Computed values

According to HSE, AgAlCu (P6̄m2) has an incompressibility of 105 GPa.
According to GGA-PBEsol, Ca₂Ga₄S₅Se₃ (Pm) has an incompressibility of 41 GPa.
At the PET-MAD-S 1.6 (machine-learned potential) level, AuRuZn₂ (Fm3̄m) shows an incompressibility of 175 GPa.
According to PET-OMat-S (machine-learned potential), Cu₄HfW (F4̄3m) has an incompressibility of 161 GPa.
According to SevenNet-l3i5 (machine-learned potential), Lu2BiTe (R-3m) has an incompressibility of 47 GPa.
According to r²SCAN, Hf3NbPd8 (Immm) has an incompressibility of 180 GPa.
At the PET-MAD-S 1.6 (machine-learned potential) level, BrCl₅Cs₃Lu (P1) shows an incompressibility of 13 GPa.
According to GGA-PBEsol, C₂GaTa₄Zn (P6̄m2) has an incompressibility of 201 GPa.
At the MACE-MPA-0 (machine-learned potential) level, AuCa₂Mg (P4/mmm) shows an incompressibility of 30 GPa.
According to optPBE-vdW, Au₂MgMnN₂Ni₄ (I4/mmm) (remark: not the ground state) has an incompressibility of 165 GPa.
According to GGA-PBEsol, AgCSc₂ (R3̄m) has an incompressibility of 94 GPa.
According to GGA-PBEsol, BeBi₂Si (I4̄2d) has an incompressibility of 52 GPa.
According to GGA-PBEsol, Ge₂S₃SeSn₂ (Pm) has an incompressibility of 47 GPa.
At the GGA-PBEsol level, As₄Ba₂HfRh₂Ti (C222) shows an incompressibility of 76 GPa.
At the GGA-PBEsol level, NTi₃ (P6₃22) shows an incompressibility of 169 GPa.
According to GGA-PBEsol, NbPd₂V (P4/mmm) has an incompressibility of 217 GPa.